{"compound": "AgCoAsO4", "space_group": "I-4", "method": "r²SCAN+U", "electron effective mass for density of states calculations [m0]": 0.23, "NC (300 K) [per cm³]": 2.8e+18, "energy offset of the next same-spin conduction band [eV]": 4.99, "absolute energy difference between the majority- and minority-spin conduction band edges [eV]": 0.18, "hole effective mass mh* [m0]": 4.7, "density of states effective mass of holes [m0]": 5.5}
{"compound": "C10H10FeN12O2", "space_group": "P21/c", "method": "r²SCAN+rVV10", "electron effective mass for density of states calculations [m0]": 2.6, "NC (300 K) [per cm³]": 1.1e+20, "energy offset of the second conduction band from the first [eV]": 0.13, "density of states effective mass of holes [m0]": 22, "effective valence band density of states (300 K) [per cm³]": 2.6e+21, "energy separation ΔE to the next valence band [eV]": 0.00}
{"compound": "Na5SbS4Br2", "space_group": "Amm2", "method": "r²SCAN+rVV10", "electron effective mass for density of states calculations [m0]": 1.2, "NC (300 K) [per cm³]": 3.4e+19, "energy offset of the second conduction band from the first [eV]": 1.85, "hole effective mass mh* [m0]": 2.0, "density of states effective mass of holes [m0]": 2.8, "effective valence band density of states (300 K) [per cm³]": 1.2e+20}
{"compound": "YMn2S4", "space_group": "P-1", "method": "r²SCAN", "electron effective mass for density of states calculations [m0]": 2.4, "NC (300 K) [per cm³]": 9.3e+19, "energy offset of the next same-spin conduction band [eV]": 0.00, "hole effective mass mh* [m0]": 7.7, "density of states effective mass of holes [m0]": 6.7, "effective valence band density of states (300 K) [per cm³]": 4.3e+20}
{"compound": "KNaZrS3", "space_group": "C2/c", "method": "r²SCAN+rVV10", "electron effective mass for density of states calculations [m0]": 2.2, "NC (300 K) [per cm³]": 7.9e+19, "energy offset of the second conduction band from the first [eV]": 0.50, "hole effective mass mh* [m0]": 1.3, "density of states effective mass of holes [m0]": 1.3, "effective valence band density of states (300 K) [per cm³]": 3.8e+19}
{"compound": "KRuH2Br8", "space_group": "C2/m", "method": "r²SCAN+rVV10", "electron effective mass for density of states calculations [m0]": 2.1, "NC (300 K) [per cm³]": 7.9e+19, "energy offset of the next same-spin conduction band [eV]": 0.11, "hole effective mass mh* [m0]": 1.2, "density of states effective mass of holes [m0]": 2.7, "effective valence band density of states (300 K) [per cm³]": 1.1e+20}
{"compound": "C6H4N6O8Pb3", "space_group": "C2/c", "method": "r²SCAN+rVV10", "electron effective mass for density of states calculations [m0]": 1.5, "NC (300 K) [per cm³]": 4.5e+19, "energy offset of the second conduction band from the first [eV]": 0.23, "hole effective mass mh* [m0]": 7.8, "density of states effective mass of holes [m0]": 10, "effective valence band density of states (300 K) [per cm³]": 8e+20}
{"compound": "SrSnS2", "space_group": "Pmn21", "method": "r²SCAN+rVV10", "electron effective mass for density of states calculations [m0]": 1.1, "NC (300 K) [per cm³]": 2.9e+19, "energy offset of the second conduction band from the first [eV]": 0.01, "hole effective mass mh* [m0]": 0.27, "density of states effective mass of holes [m0]": 0.72, "effective valence band density of states (300 K) [per cm³]": 1.5e+19}
{"compound": "RbCr5O8", "space_group": "C2/m", "method": "r²SCAN+U", "electron effective mass for density of states calculations [m0]": 9.6, "NC (300 K) [per cm³]": 7.5e+20, "energy offset of the next same-spin conduction band [eV]": 0.01, "hole effective mass mh* [m0]": 5.4, "density of states effective mass of holes [m0]": 5.2, "effective valence band density of states (300 K) [per cm³]": 2.9e+20}
{"compound": "BiF3", "space_group": "Imm2", "method": "r²SCAN+rVV10", "electron effective mass for density of states calculations [m0]": 2.6, "NC (300 K) [per cm³]": 1e+20, "energy offset of the second conduction band from the first [eV]": 1.11, "hole effective mass mh* [m0]": 1.9, "density of states effective mass of holes [m0]": 4.1, "effective valence band density of states (300 K) [per cm³]": 2e+20}
{"compound": "PbCu2SiS4", "space_group": "P3221", "method": "r²SCAN", "electron effective mass for density of states calculations [m0]": 3.2, "NC (300 K) [per cm³]": 1.5e+20, "energy offset of the second conduction band from the first [eV]": 0.00, "hole effective mass mh* [m0]": 1.3, "density of states effective mass of holes [m0]": 1.3, "effective valence band density of states (300 K) [per cm³]": 3.6e+19}
{"compound": "C14H14Cl2CuN2", "space_group": "P-1", "method": "r²SCAN+rVV10", "electron effective mass for density of states calculations [m0]": 15, "NC (300 K) [per cm³]": 1.5e+21, "energy offset of the next same-spin conduction band [eV]": 0.00, "hole effective mass mh* [m0]": 4.4, "density of states effective mass of holes [m0]": 4.8, "effective valence band density of states (300 K) [per cm³]": 2.6e+20}